Computed values

amorphous InGaZnO4, Zn atom (bonded to 4 O; 3.27 Å from the defect) at an O vacancy (charge +2; the missing O was bonded to 1 In and 3 Zn; nearest metals Zn at 2.2 Å, In at 2.2 Å, Zn at 2.4 Å, Zn at 2.5 Å and Zn at 3.3 Å) | r2SCAN meta-GGA (remark: not checked against measurements; a learned potential made the glass; without the cell's charged background, about 0.2 eV higher per unit of positive charge; with the core hole its sign may differ) | initial-state Zn 1s binding-energy shift (relative to its element's mean in the defect-free film) -0.08 eV | initial-state Zn 1s binding-energy shift (relative to the same atom without the defect) 0.13 eV